Calculated properties

RbAcPtO$_3$ (#12)
functional: r²SCAN shifted to the HSE06 gap
calculated absorption onset energy minus bandgap: 1.43 eV
direct absorption edge (α = 10 μm⁻¹): 3.83 eV
absorption coefficient at 589 nm from direct transitions: 0.00 per μm
ideal PCE at 0.5 μm absorber thickness (direct transitions only): 1.0 %

RuIrSi$_2$ (#8)
functional: r²SCAN
imaginary part of the interband dielectric function at 0.5 eV: 12
imaginary part of the interband dielectric function at 0.75 eV: 11
imaginary part of the interband dielectric function at 1 eV: 12
imaginary part of the interband dielectric function at 1.25 eV: 13
imaginary part of the interband dielectric function at 1.5 eV: 17
imaginary part of the interband dielectric function at 2 eV: 13